Boltzmann equation in PET-MAD, on a structure that the potential relaxed and DFT didn't gives CsNaP2 [P212121] (temperature: 300) a mean LTC at 300 K (phonon Boltzmann equation, machine-learned force field) of 0.48 W/m·K, a largest principal value of the lattice thermal conductivity tensor at 300 K (machine learning interatomic potential, phonon BTE) of 0.65 W/m·K, a smallest principal value of the MLIP-based BTE lattice thermal conductivity tensor at 300 K of 0.37 W/m·K, an anisotropy factor κ_lat(max)/κ_lat(min) at T = 300 K from the BTE with MLIP force constants of 1.76, an orientation-averaged phonon thermal conductivity at 300 K excluding phonon-isotope scattering (BTE with MLIP force constants) of 0.48 W/m·K and an avg. phonon linewidth/frequency (300 K, BTE, ML potential) of 6.1 %.
Boltzmann equation in PET-OMat, on a structure that the potential relaxed and DFT didn't predicts that CoBO3 [R-3c] (temperature: 300) has a mean LTC at 300 K (phonon Boltzmann equation, machine-learned force field) of 49.18 W/m·K, a largest principal value of the lattice thermal conductivity tensor at 300 K (machine learning interatomic potential, phonon BTE) of 49.23 W/m·K, a smallest principal value of the MLIP-based BTE lattice thermal conductivity tensor at 300 K of 49.08 W/m·K, an anisotropy factor κ_lat(max)/κ_lat(min) at T = 300 K from the BTE with MLIP force constants of 1.00, an orientation-averaged phonon thermal conductivity at 300 K excluding phonon-isotope scattering (BTE with MLIP force constants) of 49.57 W/m·K and an avg. phonon linewidth/frequency (300 K, BTE, ML potential) of 0.7 %.
Boltzmann equation in PET-MAD (on a structure that the potential relaxed and DFT didn't) gives arsenopyrite-type FeSbS (temperature: 300, grain: 50) a mean LTC at 300 K (phonon Boltzmann equation, machine-learned force field) of 17.60 W/m·K, a largest principal value of the lattice thermal conductivity tensor at 300 K (machine learning interatomic potential, phonon BTE) of 19.20 W/m·K, a smallest principal value of the MLIP-based BTE lattice thermal conductivity tensor at 300 K of 15.9 W/m·K, an anisotropy factor κ_lat(max)/κ_lat(min) at T = 300 K from the BTE with MLIP force constants of 1.21, an orientation-averaged phonon thermal conductivity at 300 K excluding phonon-isotope scattering (BTE with MLIP force constants) of 17.80 W/m·K and an avg. phonon linewidth/frequency (300 K, BTE, ML potential) of 0.4 %.
Boltzmann equation in PET-MAD, on a structure that the potential relaxed and DFT didn't gives CaWN2 [P63/mmc] (temperature: 300) a mean LTC at 300 K (phonon Boltzmann equation, machine-learned force field) of 59.37 W/m·K, a largest principal value of the lattice thermal conductivity tensor at 300 K (machine learning interatomic potential, phonon BTE) of 76.93 W/m·K, a smallest principal value of the MLIP-based BTE lattice thermal conductivity tensor at 300 K of 24.25 W/m·K, an anisotropy factor κ_lat(max)/κ_lat(min) at T = 300 K from the BTE with MLIP force constants of 3.17, an orientation-averaged phonon thermal conductivity at 300 K excluding phonon-isotope scattering (BTE with MLIP force constants) of 66.96 W/m·K and an avg. phonon linewidth/frequency (300 K, BTE, ML potential) of 0.3 %.